Within r²SCAN on HSE06 geometries, chromium replacing aluminum (Cr$_{Al}$) in w-AlN (charge -2, spin 5/2, about C3v symmetry, nucleus: Al with 4 N at 1.81 to 1.92 Å, 3.09 Å from the atom with the most spin, mean of 6 alike) (remark: the isotropic part lacks core polarization) is found to have an isotropic ²⁷Al HFCC of 2.17 MHz and a ²⁷Al anisotropic hyperfine constant b (A∥ = a + 2b) of 0.55 MHz.